Computed values

compound	symmetry	system	theory	remark	result
monoclinic HfO2	-	nearest-neighbor Sn_Hf–H_i pair, charge 0, spin 1/2, about C1 symmetry, nucleus: O with 2 Hf at 2.02 to 2.10 Å and 1 Sn at 2.05 Å, 2.05 Å from the atom with the most spin	r2SCAN on HSE06 geometries	this charge is never the stable one; in a test radical the isotropic part was over 25% off the all-electron value	isotropic hyperfine parameter a for ¹⁷O -70.7 MHz; uniaxial hyperfine constant b of the oxygen-17 nucleus (A∥ = a + 2b) -10.5 MHz
reduced-density amorphous InGaZnO4 (ρ = 4.75 g cm⁻³)	-	Zn atom (bonded to 4 O; 3.51 Å from the defect) at interstitial H (charge -1; as H on metal; nearest metals Ga at 1.6 Å, In at 2.3 Å, Zn at 2.7 Å, Ga at 3.0 Å and Ga at 3.0 Å)	HSE06 on r2SCAN geometries	such values missed their lab check; a learned potential made the glass; usually not the lowest form at this charge; includes a lasting rearrangement of the glass	electric quadrupole interaction constant C_Q(⁶⁷Zn) 21.9 MHz
α-cristobalite SiO2 (101) with a trimethylsiloxy grafting density of 2.4 nm⁻² and a surface OH density of 2.4 nm⁻²	-	surface C atom (bonded to 3 H, and to B of the adsorbate; 1.1 Å below the adsorbate-free surface's top heavy atom) beside reacted BCl3 (split into CH3BCl2 (with CH3 from the slab, with no bond to the surface) and Cl (on Si)), adsorbate coverage of 0.61 per nm²	HSE06 ΔSCF on r2SCAN+rVV10 geometries	its lab check passed, but had no case like this; one of several forms of this termination; other products may be lower	C 1s binding energy (referenced to the vacuum level of the adsorbate-free surface, calibrated to one measured line) 288.87 eV
scission of surface-bound CH3C(C)CC(CH3)CO into surface-bound CH3C(C)CCCH3 and CO on Ru(10-11)	-	-	harmonic transition-state theory on r2SCAN+rVV10//rev-vdW-DF2	the same calculation in rev-vdW-DF2 missed its lab check on barriers	log₁₀ of the forward rate constant k_f (s⁻¹) at 200 °C 2.2; log₁₀ of the forward rate constant k_f (s⁻¹) at 300 °C 4.3; log₁₀ of the forward rate constant k_f (s⁻¹) at 400 °C 5.8; log10 of the backward rate constant in site⁻¹ s⁻¹ at 300 °C and unit coverages -0.5
Si(110):H with one H per top Si	-	etch step (*Si)(*SiH)SiF2 + H2O(g) → (*Si)SiF2(OH) + *SiH2 (H2O breaking the Si-Si chain bond; once the site has reacted with 1 HF), surface area of 1.25 nm² per cell	transition-state theory on HSE06-D3(BJ)//r2SCAN+rVV10	r2SCAN+rVV10 missed its lab check on barriers	log10 of the rate per empty site in s⁻¹ for gas-phase reactant at 1 Torr crossing the barrier at 25 °C -17.1; log10 of the rate per empty site in s⁻¹ for gas-phase reactant at 1 Torr crossing the barrier at 250 °C -9.0; log10 of the rate per empty site in s⁻¹ for gas-phase reactant at 1 Torr crossing the barrier at 600 °C -4.5; log10 of the unimolecular rate constant in s⁻¹ at 25 °C, adsorbed state to transition state -10.4
AlSb	F-43m	interstitial H, charge -1	HSE	rough, as an atom is too loosely held to be harmonic	H–Al bond-stretching force constant (2 nearest Al neighbours) 1.4 eV/Å²; radial force constant of the shortest H–Sb pair 1.3 eV/Å²; k_stretch(H–Al) for the 3rd–4th nearest Al -0.2 eV/Å²; radial force constant k_r between H and each of the 2nd to 5th closest neighbouring Sb atoms 0.7 eV/Å²; k_stretch(H–Sb) for the 6th nearest Sb 0.1 eV/Å²
Cu monomer on Mo(110) with a quarter of the first-layer atoms replaced by Ru	-	-	r2SCAN+rVV10	the added element's arrangement is assumed	shortest distance to an Ru atom at the most stable adsorption site 2.45 Å; Δz from the clean surface's topmost atom, at the most stable binding site 1.75 Å; Bader charge q in the most favorable site -0.21 e; abs(m_s) of the adatom from Hirshfeld partitioning, lowest-energy adsorption site 0.00 μB
fcc Cu	-	nearest-neighbor Zr_Cu–V_Cu pair, at the global minimum of its migration energy profile	RPBE	the same calculation in PBEsol missed its lab check	trace of the relaxation volume tensor 6.1 Å3
amorphous Al2O3 with a surface OH density of 7.2 nm⁻²	-	Ta atom (in C10H31N5Ta; bonded to 5 N, and to O of the surface) of reacted Ta(NMe2)5 (turned into C10H31N5Ta (with H from the slab, on O)), adsorbate coverage of 0.45 per nm²	PBEsol ΔSCF on r2SCAN+rVV10 geometries	its lab check passed, but had no case like this; one small patch, and a learned potential made the glass; the surface is metastable, as it has a lower form; its calibration, in a metal, may not carry over; other products may be lower; less sure for a transition metal in a compound	Ta 4f7/2 binding energy (referenced to the vacuum level of the adsorbate-free surface, calibrated to one measured line) 29.28 eV